First-principles data

## Cu2MoCl6 (space group R3), sheet, 2 layers
r2SCAN+D3(BJ) results
magnetic moment: 0.2 μB/atom

## tetragonal YRh₃P (space group I4mm), (100) facet, 3.9 Å thick
DFT (r2SCAN) results
surface energy: 1.7 J/m2

## FePt2 (space group I41/amd), (001) surface, 5.7 Å film
hybrid DFT (HSE06) results
work function: 5.1 eV

## hexagonal ScPt₃Al₂ (space group P6₃/mmc), (10-10) facet, 7.4 Å thick
DFT (r2SCAN) results
mean distance to the nearest neighbour: 2.529 Å
distance between the film's outermost nuclei: 6.011 Å
shortest distance between two atoms: 2.440 Å